First-principles data

r²SCAN gives Au1 N2 Si1 Ti4 (P-6m2) (remark: metallic, and in good metals electrons carry most of the heat) an electron thermal conductivity ke at room temperature (WF law) of 22 W/(m·K), a B/G ratio of 2.04, a longitudinal wave speed cL of 6.64 km s⁻¹, a shear-wave speed cs of 3.62 km s⁻¹, an average acoustic velocity of 4.03 km s⁻¹, a T_Debye of 513 K and a lower limit of lattice thermal conductivity of 1.4 W/(m·K).

r²SCAN gives Mg6 Ni1 Rh5 (Immm) a Vzz(Ni) of 0.67 ×10²¹ V/m², an EFG asymmetry parameter η at the Ni site of 0.48, a magnitude of the Ni quadrupole coupling constant of 2.63 MHz and a highest-frequency Ni NQR line of 1.37 MHz.

r²SCAN gives C1 Se4 Y5 (I4/mmm) an absorptive part of the interband relative permittivity at 3 eV of 4.0 and an absorptive part of the interband relative permittivity at 5 eV of 6.5.

r2SCAN + spin-orbit coupling predicts that double antiperovskite Na6OSI2 has a spin-orbit splitting energy Δ0 of the valence band of 0.16 eV, a valence-band spin-splitting energy of 0.00 meV, a VB spin-splitting coefficient α of 0.00 eV Å, a spin-orbit-induced spin splitting in the conduction band of 0.00 meV and a conduction-band spin-splitting coefficient α of 0.00 eV Å.